NaCl-type barium monotelluride was studied in GGA-PBEsol, where its static dielectric constant κ equals 13.
Within GGA-PBEsol, anhydrite (anhydrous calcium sulfate) (+1% biaxial (100) strain at constant perpendicular cell length) is found to have a static dielectric constant κ of 7. When unstrained CaSO4 (anhydrite, Cmcm) is measured, the static permittivity is 6.3 (electromagnetic well-logging value).
Within GGA-PBEsol, Ga2PAs [P-4m2] (+0.5% biaxial strain in the (100) plane) (remark: doubtful) is found to have a static dielectric constant κ of 14.
Within GGA-PBE, Ca₂IP [R-3m, #166] (uniaxial [11-20] strain of +1.2%) is found to have a static dielectric constant κ of 13.
3R-molybdenum(IV) sulfide ((0001) plane strained biaxially by -1%) was studied in PBE+D3(BJ), where its static dielectric constant κ equals 13. Measurements on unstrained MoS2 (2H, P63/mmc) find a static permittivity of 6.28 (along c, infrared reflectivity).
Within GGA-PBE, Ba₂O₆TiZr [Fm-3m, #225] (remark: doubtful) is found to have a static dielectric constant κ of 274.
scandium orthoarsenate [I-4, #82] was studied in GGA-PBEsol, where its static dielectric constant κ equals 5.
Within LDA, MgO₆Si₂Zn [R3, #146] is found to have a static dielectric constant κ of 11.
sodium bromide [F-43m, #216] was studied in GGA-PBE, where its static dielectric constant κ equals 4. Measurements on NaBr (Fm-3m) find a static permittivity of 6.
KNaLi2Se2 [P4mm] (-1% biaxial strain in the (001) plane) was studied in GGA-PBE, where its static dielectric constant κ equals 11.
Within GGA-PBE, La₂O₆PbTi [R-3, #148] is found to have a static dielectric constant κ of 114.
RbBe2BO3F2 [R32] (on the lattice of KBe2BO3F2) was studied in GGA-PBE, where its static dielectric constant κ equals 5.